DFT results

Compound  Space group  System  Functional  Remark  Result
hexagonal lanthanum(III) oxide  P-3m1  complex of strontium incorporated on the lanthanum sublattice and hafnium incorporated on the lanthanum sublattice, charge +1, spin 1/2, about C1 symmetry, nucleus: O with 1 O at 2.42 Å and 5 La at 2.66 to 2.81 Å, with the most spin  r2SCAN on HSE06 geometries  a lower, rearranged state exists  quadrupole coupling eQVzz/h of ¹⁷O -11.7 MHz; net spin on the atom (in its Voronoi cell) 0.684 electrons
diamond cubic silicon  -  complex of a substitutional tellurium impurity and a substitutional germanium impurity, charge +1, spin 1/2, about C3v symmetry, nucleus: Te with 3 Si at 2.63 to 2.64 Å and 1 Ge at 2.73 Å, part of the defect, 2.73 Å from the atom with the most spin  PBEsol on HSE06 geometries  probably depends on the cell's size; sensitive to the k-mesh; the isotropic part lacks core polarization; in a test radical the isotropic part was over 25% off the all-electron value  isotropic ¹²⁵Te hyperfine coupling a -2780 MHz; axial ¹²⁵Te hyperfine coupling b (A∥ = a + 2b) 0.54 MHz
BeO  P63mc  wurtzite structure, in shear on (0001) along [2-1-10], other stresses relaxed  r²SCAN  -  volume change (at 21% shear strain) 0.1 %; volume change (at 24.5% shear strain) 0.0 %; volume change (at 28% shear strain) -0.1 %; volume change (at 31.5% shear strain) -0.3 %; volume change (at 35% shear strain) -0.5 %; volume change (at 38.5% shear strain) -0.9 %
theta-aluminium oxide  C2/m  complex of hydrogen in an interstitial position and hafnium incorporated on the aluminum sublattice, charge -2, Cs symmetry, local vibrational mode: the 3rd highest of 3  r²SCAN  -  harmonic wavenumber 1282 cm-1; harmonic wavenumber (100-site cell, one k-point) 1299 cm-1
PtSe2/Al2Se3 heterobilayer with polar α-In2Se3-type Al2Se3  -  cells: 1×1 on 1×1, polar layer: strained to match, dipole toward PtSe2, fourfold side at the interface  r2SCAN+rVV10  not checked against measurements  valence band maximum relative to the vacuum above (at 0.20 of the way from Γ to M) -4.884 eV; share of the valence band maximum on layer 1 from the bottom 100 %; share of the valence band maximum on layer 2 from the bottom 0.00 %; conduction band minimum relative to the vacuum above (at 0.44 of the way from Γ to M) -4.359 eV; share of the conduction band minimum on layer 1 from the bottom 2 %; share of the conduction band minimum on layer 2 from the bottom 98 %
Ru2Al3  I4/mmm  Os2Al3-type crystal, [100] shear loading on (010), cell otherwise free to relax  r²SCAN  -  strain energy (at 21% shear strain) 230.0 meV/atom
polar orthorhombic (Pca21) ZrO2 with Al on 12.5% of the cation sites and compensating vacancies on 3.12% of the O sites, with the dopants filling adjacent cation planes in turn, normal to the polar phase's c axis  -  stress-free, Zr28Al4O62 cell, single domain, axis 1 the long one and 3 along the polarization as counted from fluorite  GGA-PBEsol  not checked against measurements; uncertain, as one strain is very soft  piezoelectric constant d33 -1.8 pm/V; piezoelectric constant d31 -3.8 pm/V; piezoelectric constant d32 -2.6 pm/V; piezoelectric constant d15 -6.7 pm/V; piezoelectric constant d24 20.3 pm/V
non-crystalline Ga-Zn oxide of metal composition Ga:Zn = 1:5  -  O atom (bonded to 1 Ga and 3 Zn; 3.46 Å from the defect) at interstitial H (charge +1; as a hydroxyl; nearest metals Zn at 2.4 Å, Ga at 2.5 Å, Zn at 2.6 Å, Zn at 2.6 Å and Zn at 2.8 Å)  r²SCAN  such values missed their lab check; a learned potential made the glass; includes a lasting rearrangement of the glass  quadrupole coupling C_Q of ¹⁷O 2.80 MHz; field-gradient asymmetry η 0.71
bare molybdenum (110) substrate  -  band of the symmetric Mo-O stretch of O bonded to C and two Mo (mixed with the skeletal bend at O bonded to C and two Mo; one mode per cell) at the reacting site after the step OMe* → H2C=O* + H* (earlier: OMe is adsorbed alone), 1.1 nm² surface cell  rev-vdW-DF2  not checked against measurements; the product may have lower forms  infrared intensity (per cell, field normal to the surface) 4.0 km/mol
ordered Mg0.25Zn0.75Se  P-43m  bromine incorporated on the selenium sublattice, ordered alloy, chemical potentials referenced to the elemental phases  rev-vdW-DF2 with HSE06 band edges  not checked against measurements  formation energy with Fermi level in mid gap 0.06 eV; most stable charge with Fermi level in mid gap 1 e
Si3N4 (amorphous, surface NH2: 4.3 nm⁻², surface NH: 4.3 nm⁻²)  -  band of the Si-N stretch of NH2 bonded to Si (mixed with the motion of the slab's own bonds; the higher in wavenumber of 2 such; 4 modes per cell) at the reacting site before the step N-H* + SiMe3(NMe2) → N-SiMe3* + HNMe2, 1.2 nm² surface cell  r2SCAN+rVV10  such values missed their lab check in r2SCAN+rVV10; one small patch, and a learned potential made the glass  harmonic wavenumber of the band's lowest mode 806 cm-1; harmonic wavenumber of the band's highest mode 875 cm-1; harmonic wavenumber (as seen by a field normal to the surface) 858 cm-1; harmonic wavenumber (as seen by a field parallel to the surface) 864 cm-1
fluorinated β-Ga2O3(010), with 11.6 F per nm²  -  ligand transfer F* + TiCl4 → Cl* + TiFCl3, which hands Cl to a top Ga atom (originally bonded to 3 F and 2 O; already with 2 Cl in place of as many F), 1.37 nm² cell  RPBE//r2SCAN+rVV10  r2SCAN+rVV10 missed its lab check on barriers; no saddle was found; the ligand ends on another atom; the surface is metastable, as it has a lower form  activation barrier (from the adsorbed state) -0.60 eV
interfacial nitrogen interstitial in coincidence-matched CoSi2(111)/3C-SiC(111) with Si termination on both slabs  -  1.10 nm² of interface per solute atom, surface cell ratio 9:13, relative rotation 13.9°, residual SiC strain 1.5% / 1.5%  r²SCAN  not checked against measurements; an idealized interface, with no sites tried inside the SiC  free-surface segregation energy from its most stable form, which pushes one Co off its site into an interstice, in bulk CoSi2 (negative if bound) (solute on the CoSi2 fracture surface) -1.41 eV
Ir(acac)(CO)2* on the Ir(100) surface  -  acac: acetylacetonate  rev-vdW-DF2  this method missed its lab check on binding energies  harmonic free energy of adsorption at 10 Pa (200 °C) -2.01 eV; harmonic free energy of adsorption at 10 Pa (300 °C) -1.70 eV; harmonic free energy of adsorption at 10 Pa (400 °C) -1.40 eV
the reaction Ru(cod)(CO)3* → Ru(cyclo[CCH2CH2CHCHCH2CH2CH])(CO)3* + H* on Ru(0001) precovered with 7.5 NH per nm²  -  1.59 nm² cell, cod: 1,5-cyclooctadiene  harmonic transition-state theory on optB88-vdW//rev-vdW-DF2  the same calculation in rev-vdW-DF2 missed its lab check on clean surfaces' barriers; the layer has a lower arrangement that the search missed; the barrier may be too high, as the path starts above the reactants' lowest state; the saddle has no imaginary mode on a rigid slab; may be too fast, as any rise to the separated fragments isn't counted  log10 of the reaction probability per collision from the gas (300 °C, if the layer doesn't block it) 0.0
α-SiO2 (cristobalite) (101) with 4.9 surface Si-CH3 moieties per nm²  -  etch step (*O)3Si(CH3) + HF(g) → (*O)2SiF(CH3) + *OH (HF breaking the Si-O back bond), cell area 1.63 nm²  r2SCAN+rVV10  -  highest occupied level of the slab (before the step, relative to vacuum) -7.32 eV; lowest unoccupied level of the slab (before the step, relative to vacuum) -0.64 eV; change in the cell's outward dipole (with the products adsorbed, from the surface before the step) -0.01 e Å
titanium mononitride (TiN)  Fm-3m  ordered alloy with Si substituting for 1 of 8 N atoms, neutral Ti8N7Si cell of symmetry Fm-3m  RPBE  -  mean lattice constant a (of the host's cell) 4.393 Å
bare Au(111)  -  ordered monolayer of C6H6O (R-OH → RO* + ½ H2, R = phenyl), 4.58 molecules per nm², 2 per cell  r2SCAN+rVV10 on rev-vdW-DF2 geometries  this kind of calculation missed its lab check; such changes were mostly too negative; without the herringbone reconstruction  change in work function on coating -0.47 eV
wurtzite aluminum nitride  P63mc  tantalum incorporated on the aluminum sublattice, net spin moment: 1 μB for charge +1, 2 μB for charge 0  DD-r2SCAN  such values missed their lab check  relaxation energy (charge +1, from the geometry of charge 0) 0.82 eV; Huang Rhys factor (charge +1, from the geometry of charge 0) 18; effective phonon energy (charge +1, along the +1/0 configuration coordinate) 39 meV; relaxation energy (charge 0, from the geometry of charge +1) 0.80 eV; Huang Rhys factor (charge 0, from the geometry of charge +1) 18; effective phonon energy (charge 0, along the +1/0 configuration coordinate) 38 meV
amorphous mixed oxide of indium, gallium and zinc in the atomic proportions 3:1:2  -  Zn atom (bonded to 6 O; 3.58 Å from the defect) at an O vacancy (charge 0; the missing O was bonded to 1 In and 2 Zn; nearest metals Zn at 1.7 Å, Zn at 1.8 Å, In at 1.8 Å, In at 3.2 Å and Ga at 3.5 Å)  r²SCAN  such values missed their lab check; a learned potential made the glass  quadrupole coupling C_Q of ⁶⁷Zn 12.0 MHz; field-gradient asymmetry η 0.27
amorphous mixed oxide of indium, gallium and zinc in the atomic proportions 2:3:1  -  Ga atom (bonded to 5 O at 1.90 to 2.06 Å), quenched sample no. 6, free of defects  r2SCAN with semicore states  such values missed their lab check; a learned potential made the glass  quadrupole coupling C_Q of ⁷¹Ga 13.9 MHz
fluorinated m-HfO2(001), 7.6 F nm⁻² in bridging sites  -  recoil ejection of O from the surface, O recoil of 13.11 eV, one trajectory, polar 25° from the outward normal, azimuth random among open directions, O 0.21 Å below the topmost atom with 2 bonds to surface Hf atoms, 1.06 nm² cell, 0 K  r2SCAN molecular dynamics  -  force pulling the O back (at 5.13 fs) 5.58 eV/Å; force pulling the O back (at 10.07 fs) 6.36 eV/Å; force pulling the O back (at 16.87 fs) 3.64 eV/Å; force pulling the O back (at 25.85 fs) 2.24 eV/Å; force pulling the O back (at 37.25 fs) 1.33 eV/Å; force pulling the O back (at 51.47 fs) 0.54 eV/Å
cubic rocksalt (B1) Zn0.67Mg0.33O doped with titanium on 4.17% of the cation sites, charge-balanced by vacancies on 4.17% of the cation sites  -  fully relaxed, single Zn28Mg16Ti2O48 SQS  r2SCAN+rVV10  -  effective coordination number of O 5.6; mean bond length of O 2.104 Å
gas-phase ligand-exchange reaction Ni(CH2CHCH2)2 + Ga(CH3)3 → Ni(CH2CHCH2)(CH3) + Ga(CH2CHCH2)(CH3)2  -  -  collision-limit rate theory on r2SCAN-D4//ωB97X-D3(BJ)  not checked against measurements; no saddle was found, and the real rate may be far lower  log10 of an upper bound on the rate constant in cm³ molecule⁻¹ s⁻¹ (100 °C, high-pressure limit) -29.5; log10 of an upper bound on the rate constant in cm³ molecule⁻¹ s⁻¹ (200 °C, high-pressure limit) -24.8; log10 of an upper bound on the rate constant in cm³ molecule⁻¹ s⁻¹ (300 °C, high-pressure limit) -21.7; log10 of an upper bound on the rate constant in cm³ molecule⁻¹ s⁻¹ (400 °C, high-pressure limit) -19.5
BF3 adsorbed at a hydroxylated wurtzite ZnO(0001) surface bearing 5.6 OH in bridging sites per nm²  -  non-dissociative adsorption, θ = 0.92 nm⁻²  rev-vdW-DF2//r2SCAN+rVV10  not checked against measurements; the slab has an unscreened polarization field; a bond of the surface opens  adsorption energy (negative if bound) -2.13 eV
Si dangling bond (backed by three O) near the interface of SiO2 on Si(001) under 1.5% biaxial compression  -  3.6 Å into the amorphous SiO2 from interface 2, total charge 0, reaction: Si• + H2 → Si-H + H  LC-ωPBE + transition-state theory with a kT/h prefactor  one path at one site in one model; an end point may not be fully relaxed; the same calculation in HSE06 missed its lab check  log10 of the zero-point-corrected forward rate per second (at 125 °C) 7.8; log10 of the zero-point-corrected forward rate per second (at 400 °C) 10.1; log10 of the zero-point-corrected reverse rate per second (at 125 °C) 10.1; log10 of the zero-point-corrected reverse rate per second (at 400 °C) 11.5
bare W(110) slab  -  C atom (in C11H10Co2O5; bonded to O and Co, and to 3 W of the surface; one of 3 alike) of the adsorbed product of the step CCTBA → CO* + C11H10Co2O5* (CCTBA dissociates at its Co-C bond), θ = 0.88 nm⁻²  RPBE ΔSCF on r2SCAN+rVV10 geometries  its lab check passed, but had no case like this; the product may have lower forms  core-level C 1s binding energy (from the Fermi level, calibrated to one measured line) 284.81 eV
Al substituting for Si at the coincidence interface of Si-terminated NiSi2(111) with N-terminated TiN(111)  -  one solute atom per 0.88 nm², matched at 7:12 surface cells, rotated by 10.9°, TiN strained by -2.8% and -2.8%  GGA-PBEsol  not checked against measurements; an idealized interface, with no sites tried inside the TiN  segregation energy from a substitutional site in bulk NiSi2 (negative if bound) (most stable site) 0.05 eV
diniobium nitride (Nb2N)  P-31m  Zn impurity, chemical potentials bounded by the elemental phases or spontaneous vacancy formation, competing compounds not considered  r²SCAN  not checked against measurements  equilibrium activation energy of diffusion as an interstitial, from its most stable site (Nb-rich) 3.80 eV; equilibrium activation energy of diffusion as an interstitial, from its most stable site (N-rich) 5.38 eV
B- and P-doped silica glass with B:P:Si = 3:2:14 (simulated as Si28B6P4O75)  -  reaction Si-O + HCl → Si-Cl + H-O of one molecule with one Si-O bond, scission of a representative 1.6 Å bond, with 4 O around the attacked silicon and 2 Si subtending 138° at the leaving oxygen  rev-vdW-DF2 on r2SCAN+rVV10 geometries  the same calculation in r2SCAN+rVV10 missed its lab check on reaction energies; the glass is a bond-switching model; the attacked bond doesn't fully break  reaction energy (from the free gas and the empty glass, negative if favourable) 1.20 eV
post-reaction complex of the gas-phase ligand exchange Co(acac)2 + SiCl4 → Co(acac)Cl + SiCl3OC(CH3)(CHC(CH3)(O))  -  quartet; acac: acetylacetonate  PBE0-D3(BJ)//ωB97X-D3(BJ)  not checked against measurements  enthalpy at 298 K relative to the separated reactants -30.5 kJ/mol
rhombohedral lanthanum aluminum oxide  -  complex of an aluminum vacancy and nitrogen incorporated on the oxygen sublattice, charge +2, C1 symmetry, local vibrational mode: the 3rd highest of 3 found about its light atoms  HSE06 at r2SCAN's lattice  its lab check passed, but had no case like this  harmonic wavenumber 858 cm-1